HSE06 gives tetragonal Ba2Zn2AsSbF2 (space group P4mm, #99) a calculated widest gap near the Fermi level of 0.531 eV and a calculated gap between filled and empty levels of 0.531 eV. BEEF-vdW predicts that iron on the vanadium site (Fe_{V}) in hexagonal Ta2NbVN4 (space group P-6m2, #187) (on 1 of 4 sublattice sites) (remark: doubtful: the moment doesn't fit the electron count, so bands are partly filled on this k-mesh) has a net spin moment of the cell of 2.87 μB and a largest spin moment on one atom of 2.849 μB.